formula, space group, case, method, remark, result, expt.
CuAlSiSe4, I-4, -, DFT-r2SCAN, -, modulus of elasticity in shear 27 GPa; Young's modulus E 67 GPa, -
Sc2MoSi2, P4/mbm, -, "r2SCAN, at 300 K with vibrations", -, V(300 K) from r2SCAN with phonon contributions 17.32 A^3/atom, -
Mg3ZnIn8S16, P-4m2, -, an optimally tuned hybrid (PBE-based), -, short-range HFX fraction αSR (tuned) 24.0 %; Wannier spread Ω of the orbital used for tuning 2.58 Å², -
LiGdMg2Mo6O16, P3m1, -, r2SCANh, -, cell volume per atom 11.5 A^3/atom, -
Y6Pd16In7, Fm-3m, carbon interstitial defect (C_i), DFT-r2SCAN, sensitive to the k-mesh, Eb of one added C atom 0.18 eV, -
scheelite-type YVO4, I41/a, -, DFT-PBEsol, -, calculated band-gap energy 2.77 eV, YVO4 (I41/amd): band gap = 3.5 eV (host of activated phosphor)
BeGa2GeAs4, I-42m, -, DFT-r2SCAN, -, calculated band-gap energy 0.97 eV, -
SmCo2Ge2, I4/mmm, -, DFT-r2SCAN, -, B0 118 GPa, -